When VNbS₆ in Pm is calculated with r2SCAN+rVV10, the formation energy is -0.87 eV/atom.
We ran r2SCAN on MoGa₂BaS₆ in C2/c and found that its formation energy is -1.05 eV/atom.
We ran r2SCAN on Ca₃CSe in Cm and found that its formation energy is -0.94 eV/atom.
We ran r2SCAN on Ti₄Sc₃N₈ in C2/m and found that its formation energy is -1.90 eV/atom.
When PdVGe in I-4m2 is calculated with r2SCAN, the formation energy is -0.19 eV/atom.
When Al₅GaBe₂Si₂N₁₀ in P2₁ is calculated with r2SCAN, the formation energy is -1.41 eV/atom.
When Mg3Pd3In3Sb8 in R3m (no spin) is calculated with r2SCAN+rVV10, the formation energy is -0.37 eV/atom.
When NbCrP3 in P4/nmm is calculated with r2SCAN+rVV10, the formation energy is -0.54 eV/atom.
When CuWNO6 in P-1 is calculated with r2SCAN+rVV10, the formation energy is -1.28 eV/atom.
We ran r2SCAN+rVV10 on CuMgAlTe3 in Cc and found that its formation energy is -0.58 eV/atom.
We ran r2SCAN on MnLi₃C in P4/nmm and found that its formation energy is 0.06 eV/atom.
We ran r2SCAN on RhCa₂Si in P4/nmm and found that its formation energy is -0.52 eV/atom.
We ran r2SCAN on TiCu₂O₄ in P-1 and found that its formation energy is -1.76 eV/atom.
We ran r2SCAN+rVV10 on InZn₂AgSe₄ in P3m1 and found that its formation energy is -0.63 eV/atom.
We ran r2SCAN on TaSi in Pnma and found that its formation energy is -0.26 eV/atom.
When GeSeS3 in P1 is calculated with r2SCAN+rVV10, the formation energy is -0.22 eV/atom.